The (010) surface of YSc2In2N5 (space group Imm2) (9.4 Å film) was studied in PBE, where its E$_{surf}$ equals 0.9 J m-2.
Within SevenNet-l3i5 (machine-learned potential), the (010) surface of Ta2AsP (space group Imm2) (10.2 Å film) is found to have an E$_{surf}$ of 2.1 J m-2.
Within PBEsol, CsCuCl$_2$Br(100) surface (space group Cmcm) (d$_{slab}$ = 14.5 Å) is found to have an E$_{surf}$ of 0.1 J m-2.
FePtGeSi(100) surface (space group P2$_1$) (d$_{slab}$ = 14.2 Å) was studied in MACE-MPA-0 (machine-learned potential), where its E$_{surf}$ equals 1.0 J m-2.